First-principles data

According to Tersoff (force field), ordered Ge0.25Si0.75 (P3m1) ((0001) in-plane biaxial strain of -1.2%) has a strain energy E_s of 3.925 meV atom⁻¹ and a ⟨σ_∥⟩ (tension positive) of -2.576 GPa.
At the SevenNet-l3i5 (machine-learned potential) level, ordered Ge0.5Sn0.5TiO3 (Fm-3m) shows a cell volume per atom of 12.0 Å3/atom.
According to GGA-PBE, a two-dimensional crystal of InSbS3 (in the BiSbS3 lattice) (remark: doubtful) has an E_vac − E_VBM of 6.28 eV.
According to PET-MAD-S 1.6 (machine-learned potential), InGaAsSb (Pmm2) (-2.4% biaxial strain in the (001) plane) has a strain energy E_s of 8.143 meV atom⁻¹ and a ⟨σ_∥⟩ (tension positive) of -1.936 GPa.
According to GGA-PBEsol, tetragonal GeS2 (I-42d) (-1% biaxial strain in the (110) plane) has a harmonic average of the effective mass of holes over crystal directions of 0.569 mₑ, a strain energy E_s of 0.830 meV atom⁻¹ and a ⟨σ_∥⟩ (tension positive) of -0.430 GPa.
At the WC level, ZrTi2N3 (Immm) shows a cell volume per atom of 10.3 Å3/atom.
At the bond-order (force field) level, Cd2ZnTe3 (P3m1) ((0001) in-plane biaxial strain of -2.4%) shows a cell volume per atom of 30.8 Å3/atom.
According to EAM (force field), CoPt (P63/mmc) has a bulk modulus K of 233 GPa.